{"formula": "Si(100)-(2×1), with one H on each dimer atom", "case": "reaction Si-H* + Hf(MeCp)2Me(OMe) → Si-Hf(MeCp)2(OMe)* + CH4 (ligand exchange on a hydrogen-ended surface), 1.18 nm² cell", "xc": "RPBE//r²SCAN+rVV10", "remark": "not checked against measurements; includes a rearrangement after desorption", "E_des of the gaseous product [eV]": -0.99}
{"formula": "α-cristobalite SiO2(101) with 4.9 Si-H per nm²", "case": "etch step (*O)3SiH + HF(g) + NH3(g) → (*O)2SiHF + *OH + NH3(g) (HF breaking the Si-O back bond, with NH3 as the proton's relay), 1.63 nm² surface cell", "xc": "RPBE//r²SCAN+rVV10", "remark": "not checked against measurements; a better way to the gas may need less", "desorption energy of the gas-phase product [eV]": 0.24}
{"formula": "amorphous Si3N4 with 4.3 F and 4.3 NH per nm²", "case": "etch step (*N)2SiF2 + HF(g) + HF(g) → (*N)SiF3 + *NH + HF(g) (HF breaking the Si-N back bond, with a second HF as the proton's relay; once the site has reacted with 1 HF), at the Si that starts bonded to F at 1.58, F at 1.58, N at 1.72 and N at 1.74 Å, whose 1.72 Å bond breaks, 1.16 nm² cell", "xc": "r²SCAN+rVV10", "remark": "not checked against measurements; a better way to the gas may need less; its edge-sharing tetrahedra may be unusually reactive; one patch of a glass that a learned potential made; one site of one small amorphous model; the surface is metastable, as it has a lower form", "desorption energy of the gas-phase product [eV]": 0.79}
{"formula": "otherwise clean Si(001)-2×1", "case": "reaction H* + H* → H2(g) (recombinative desorption) at facing atoms of two dimer rows (Si-H and Ge-H), 2.36 nm² cell", "xc": "rev-vdW-DF2//r²SCAN+rVV10", "remark": "not checked against measurements; a bare dimer is flat rather than buckled in some state; a state with two lone dangling bonds may have a lower, spin-polarized form; includes a rearrangement after desorption; its electronic state is in doubt", "E_des of the gaseous product [eV]": -0.68}